Formula & Space group & Method & Computed Eg [eV] & expt. \\
\hline
CuAu-I ordered In0.5Ga0.5As & P-4m2 & HSE06 hybrid DFT & 0.71 & In0.5Ga0.5As (alloy): band gap = 0.8 eV (polycrystal, 100 K, direct, n = 5e16 to 2.5e18 cm-3, photoconductivity) \\
CsCrP2Se6S & C2 & HSE06 hybrid DFT & 2.47 & - \\
Eu2PI & R-3m & HSE06 hybrid DFT & 0.70 & - \\
C6H8Ag5N3O11S2 & C2/m & HSE06 hybrid DFT & 3.36 & - \\
AgPb2NpO8 & C2/m & HSE06 hybrid DFT & 0.87 & - \\
MoTeSe & R3m & HSE06 hybrid DFT & 1.17 & - \\
V2(PO4)3 & P-1 & HSE06 hybrid DFT & 2.06 & - \\
Zn3Al2 & P21/m & r2SCAN meta-GGA & 0.00 & - \\